Calculations on Ru(cyclo[C(CH2CH2)CHCHCHCH])(dmpd) adsorbed on Ru(10-11) (dmpd: 2,4-dimethylpentadienyl) with RPBE//rev-vdW-DF2 (remark: the same calculation in rev-vdW-DF2 missed its lab check) yield a formation energy (against Ru(s), CH4(g) and H2(g)) of 15.11 eV. Calculations on W(100) (A2, bcc) with a thin melt-quenched TiN cap (surface cell of 161 Å², layer of 44 atoms/nm², ensemble average over 2 samples) with r²SCAN + Boltzmann transport (remark: this method missed its lab check; a learned potential made the layer; the bare face reconstructs in this cell; so thin a layer can crystallize, which makes the result depend on the cell; a lower electronic state was found but not used) yield a diffuseness 1 - p of electron scattering (share of drift momentum lost, 0 if specular) of 0.751 and an added resistivity times thickness per surface of a thick film of 14.60 μΩ cm nm. Calculations on the gas-phase silylation SiCl4 + SiH4 → SiH3SiCl3 + HCl with PBE0-D3(BJ)//ωB97X-D3(BJ) (remark: not checked against measurements) yield an activation enthalpy at 298 K (from separated reactants, singlet path) of 240.5 kJ/mol. With B2GP-PLYP-D3(BJ)//ωB97X-D3(BJ), we obtain for the AlCl3⁺ + PH3 + 2e⁻ channel in electron ionization of gas-phase AlCl3(PH3) (remark: not checked against measurements) a thermochemical threshold energy at 0 K of 12.23 eV. Calculations on Nb at the Σ13 (510)[001] symmetric tilt grain boundary in bcc Mo (one impurity atom per 0.76 nm²) with r2SCAN (remark: only its sign was checked against measurements) yield a Rice-Wang change in the work of separation per solute atom (negative if embrittling) (solute at its most stable site on either fracture surface) of 0.35 eV and a change in the work of separation per area (solute at its most stable site on either fracture surface) of 0.07 J/m². With r²SCAN + SOC, we obtain for LuPtIn (P-62m, #189) (structure optimized with r2SCAN) a ballistic conductance per area (across the (0001) plane) of 0.553 ×10¹⁵ S/m², a ballistic conductance per area (across the (10-10) plane) of 0.304 ×10¹⁵ S/m², a ballistic conductance per area (across the (11-20) plane) of 0.310 ×10¹⁵ S/m² and a ballistic conductance per area (across the (10-11) plane) of 0.538 ×10¹⁵ S/m². With HSE06, we obtain for interstitial C in ZB GaAs (charge +1, spin 1/2, about C2v symmetry, nucleus: As with 4 Ga at 2.43 to 2.46 Å, 5.55 Å from the atom with the most spin, mean of 4 alike) a quadrupole coupling eQVzz/h of ⁷⁵As of 6.53 MHz, a field-gradient asymmetry η of 0.76, a net spin on the atom (in its Voronoi cell) of 0.012 electrons, a net s spin on the atom (in its PAW sphere) of 0.001 electrons and a net p spin on the atom (in its PAW sphere) of 0.006 electrons. With ωB97M-V//r²SCAN+rVV10, we obtain for SnCl4 on hydroxylated α-quartz SiO2(0001) with 9.7 geminal (Q2) silanols per nm² (non-dissociative adsorption, θ = 0.70 nm⁻²) (remark: the same calculation in r2SCAN+rVV10 missed its lab check) an adsorption energy (negative if bound) of -0.64 eV. With scalar-relativistic r²SCAN, we obtain for a free pair of neutral helium and magnesium atoms (lowest state identified, spin-unrestricted SCF) a net number of unpaired spins (2 Å apart) of 0.00, a net number of unpaired spins (2.2 Å apart) of 0.00, a net number of unpaired spins (2.4 Å apart) of 0.00, a net number of unpaired spins (2.6 Å apart) of 0.00, a net number of unpaired spins (2.8 Å apart) of 0.00 and a net number of unpaired spins (3 Å apart) of 0.00. Calculations on the reaction SiHN(CH3)2(a) → SiN(CH3)2(a) + H(a) on δ-Ni2Si(100), Ni termination, b < a < c axis convention with harmonic transition-state theory on rev-vdW-DF2 (remark: this method missed its lab check on barriers) yield a log10 of the forward rate constant in s⁻¹ (200 °C) of 10.9, a log10 of the forward rate constant in s⁻¹ (300 °C) of 11.4, a log10 of the forward rate constant in s⁻¹ (400 °C) of 11.7 and a log10 of the backward rate constant in s⁻¹ (300 °C, per site at unit coverages) of 12.8. With harmonic transition-state theory on optB88-vdW//rev-vdW-DF2, we obtain for H transfer from H2O2* to Me-amd* to form HMe-amd* and OOH* on Cu(111) (HMe-amd: N,N'-dimethylacetamidine, Me-amd: N,N'-dimethylacetamidinate) (remark: the same calculation in rev-vdW-DF2 missed its lab check on barriers) a log10 of the backward rate constant in s⁻¹ (300 °C, per site at unit coverages) of 11.7. With ωB97M-V without VV10//ωB97X-D3(BJ), we obtain for gaseous HfHCl3 (name: trichlorohydridohafnium) a dipole moment of 0.15 D. Calculations on a vacant Si site in sinoite (Si2N2O) (total magnetic moment 0 μB for q = -2 and 1 μB for q = -3, metastable configuration at q = -3) with r2SCAN (remark: a lower electronic state was found; the carrier changes its orbital on the way; one vibration describes it poorly; such barriers missed their lab check, and real ones can be far lower) yield a Marcus capture barrier (electron capture at charge -2) of 0.00 eV. With LC-ωPBE, we obtain for the •Si≡Si3 defect near the Al2O3/Si(001) interface (0.9 Å into the Si from interface 1, the upper (001) face of Si against Al2O3, total charge 0, reaction: Si• + HF → Si-F + H) (remark: one path at one site in one model; the released atom ends up bonded, not free; more than one step, with one saddle converged; not checked against measurements) a reverse barrier of 0.63 eV. Calculations on the gas-phase dissociative ionization e⁻ + MoCl(NMe2) → MoCl + NMe2⁺ + 2 e⁻ with PBE0-D3(BJ)//ωB97X-D3(BJ) (remark: not checked against measurements; a ground state's spin is unsure; the ion is taken intact, though it has a lower isomer) yield a thermochemical threshold energy at 0 K of 11.61 eV. With CCSD(T)//ωB97X-D3(BJ), we obtain for the gas-phase EI fragmentation pathway AlOI + e⁻ → AlO + I⁺ + 2e⁻ (remark: not checked against measurements) a thermochemical threshold energy at 0 K of 13.21 eV. With PBEsol ΔSCF on r²SCAN+rVV10 geometries, we obtain for a surface Al atom (bonded to 5 O, and to S of the adsorbate; 0.8 Å below the adsorbate-free surface's top heavy atom) beside the adsorbed product of the step OH* + EtSH → SEt* + H2O on hydroxylated (0001) surface of α-Al2O3 with a bridging OH density of 15.3 nm⁻² (θ = 0.73 nm⁻²) (remark: its lab check passed, but had no case like this; the product may have lower forms) a core-level Al 2p3/2 binding-energy shift (relative to the substrate's own line) of 0.20 eV. Calculations on MoF6* + H* → MoF5* + HF* on Si-terminated tetragonal MoSi2(112) with r²SCAN+rVV10//rev-vdW-DF2 (remark: the same calculation in rev-vdW-DF2 missed its lab check; a much lower path may exist; only an estimate, as no saddle converged; further bonds break past the saddle) yield an activation barrier from the separately adsorbed reactants of 2.68 eV. With rev-vdW-DF2, we obtain for N(CH3)2 adsorbed on Co/Si-terminated CoSi(100) (slab area 1.17 × 10⁻¹⁴ cm² per cell) (remark: not checked against measurements) a mean formation energy per adsorbate (0.9 per nm², against CH4(g), NH3(g) and H2(g)) of 0.76 eV, a mean formation energy per adsorbate (1.7 per nm², against CH4(g), NH3(g) and H2(g)) of 0.77 eV, a mean formation energy per adsorbate (2.6 per nm², against CH4(g), NH3(g) and H2(g)) of 0.83 eV, a mean formation energy per adsorbate (3.4 per nm², against CH4(g), NH3(g) and H2(g)) of 0.88 eV, a mean formation energy per adsorbate (4.3 per nm², against CH4(g), NH3(g) and H2(g)) of 1.00 eV and a mean formation energy per adsorbate (5.1 per nm², against CH4(g), NH3(g) and H2(g)) of 1.27 eV. Calculations on the reaction TiCl4(g) + 7/6 Al(CH3)3(g) → TiAl(s) + 1/6 AlCl3(g) + 7/2 CH3Cl(g), per TiCl4 consumed with r²SCAN+rVV10//rev-vdW-DF2 (remark: this method missed its lab check, putting depositions too far uphill) yield an electronic reaction energy of 4.37 eV, a reaction free energy with each gas at 1 bar (200 °C) of 3.84 eV, a reaction free energy with each gas at 1 bar (300 °C) of 3.72 eV and a reaction free energy with each gas at 1 bar (400 °C) of 3.60 eV. With r²SCAN+rVV10, we obtain for a (100) superlattice of rutile TiO2 and SiO2 (2 and 1 cation planes in turn, stress-free, space group Pnnm, the ideal rutile cell's axes) (remark: not checked against measurements) a lattice constant a of 4.477 Å, a lattice constant b of 4.458 Å, a lattice constant c of 2.854 Å and a volume per formula unit of 28.49 Å³. With HSE06 on r²SCAN+rVV10 geometries, we obtain for sphalerite-type AlN with 8.33% Be occupancy of the cation sites and 8.33% O occupancy of the anion sites (stress-free, Al44Be4N44O4 SQS supercell, one configuration) (remark: not checked against measurements) an energy relative to the wurtzite phase of 48.4 meV per formula unit. With TASK, we obtain for an O vacancy near the Al2O3/4H-SiC(0001) interface (a-Al2O3/4H-SiC(000-1) C-face, interface 2, 1.8 Å into the a-Al2O3, site bonded to 3 Al) (remark: one site in one model; the glass itself may hold the carrier; not converged with the cell's size; the same calculation in HSE06 missed its lab check) a transition level above valence band of 4H-SiC (-1/-2) of 2.72 eV. With HSE06 on r²SCAN+rVV10 geometries, we obtain for antipolar o-Hf0.5Zr0.5O2 (Pbca) with Ti substituted at 6.25% of the cation sites (stress-free, Hf15Zr15Ti2O64 SQS supercell, one configuration) (remark: not checked against measurements) a theoretical band gap (counting any defect levels) of 4.67 eV.